DFT results

An In atom (with a share of the trapped electrons; neighbours O at 2.14, 2.17, 2.19 and 2.22 Å; nearest metal In at 2.71 Å; 3.7 Å from the defect) at an O vacancy holding one H (charge -1; as H on metal; the missing O was bonded to 2 In and 2 Ga; nearest metals Ga at 2.0 Å, In at 2.2 Å, In at 2.4 Å, Ga at 2.5 Å and Ga at 3.3 Å) in amorphous indium-gallium oxide (3:1 In:Ga) was studied in r²SCAN ΔSCF (remark: not checked against measurements; a learned potential made the glass; it may ionize in a larger cell; metals trap two of the electrons, and in HSE06 such forms are almost never as stable as charge +1; includes a lasting rearrangement of the glass; without the cell's charged background, about 0.2 eV higher per unit of positive charge), where its core-level In 3d binding-energy shift (relative to its element's mean in the defect-free film) equals -0.52 eV.